Within r²SCAN+rVV10, triclinic CaMg(HAsO₄)₂·2H₂O (P-1, triclinic) is found to have an energy above the convex hull of 14 meV atom⁻¹, a cohesive energy of 4.34 eV per atom and a calculated density of 3.04 g cm⁻³.